Computed values

A Ga atom (neighbours O at 1.82, 1.83, 1.87 and 1.88 Å; nearest metal Zn at 3.15 Å) in amorphous In-Ga-Zn oxide (In:Ga:Zn = 2:1:3) (defect-free, quenched sample 7) was studied in r²SCAN (remark: not checked against measurements; a learned potential made the glass), where its initial-state Ga 1s binding-energy shift (relative to its element's mean in the defect-free film) equals -0.10 eV.